Computed values

Formula; Space group; System; Theory; Result
ordered CoGe₀.₅Si₀.₅; P2₁, no. 4; uniaxial [001] strain of +2.4%, laterally clamped; DFT-PBEsol; lowest optical phonon frequency at Γ (imaginary shown as negative) 112.5 1/cm
ordered CdS₀.₅Se₀.₅; P3m1, no. 156; (112̄0) in-plane biaxial strain of +3%; MACE-MPA-0 (machine-learned potential); lowest optical phonon frequency at Γ (imaginary shown as negative) 39.75 1/cm
ordered GeZr₀.₅Ti₀.₅O₃; I4mm, no. 107; -; DFT-PBEsol; "lowest optical phonon frequency at Γ (imaginary shown as negative) -185.9 1/cm; orientationally averaged electronic relative permittivity εr,∞ 6.085; n∞ (orientational average) 2.467; extraordinary minus ordinary refractive index -0.046"
BrIPb; -; 2D slab; DFT-r2SCAN; lowest optical phonon frequency at Γ (imaginary shown as negative) 59.31 1/cm